{"compound": "GaN", "system": "N self-interstitial, charge 0, spin 1/2, about Cs symmetry, nucleus: Ga with 4 N at 1.90 to 1.93 Å, 1.9 Å from the atom with the most spin", "method": "r2SCAN on HSE06 geometries", "remark": "the isotropic part lacks core polarization; in a test radical the isotropic part was over 25% off the all-electron value", "isotropic ⁶⁹Ga hyperfine coupling a [MHz]": -80.9, "axial ⁶⁹Ga hyperfine coupling b (A∥ = a + 2b) [MHz]": -3.52}
{"compound": "monoclinic Ga₂O₃", "system": "substitutional Ti impurity at the Ga site next to a vacancy on the Ga sublattice, charge 0, spin 1, on the Ga site with 4 O at a mean 1.84 Å and the Ga site with 4 O at a mean 1.84 Å, about C2h symmetry, nucleus: Ga with 6 O at 1.92 to 2.08 Å, 1.98 Å from the atom with the most spin, mean of 4 alike", "method": "hybrid DFT (HSE06)", "remark": "the isotropic part lacks core polarization", "isotropic ⁶⁹Ga hyperfine coupling a [MHz]": -42.7, "axial ⁶⁹Ga hyperfine coupling b (A∥ = a + 2b) [MHz]": -0.24}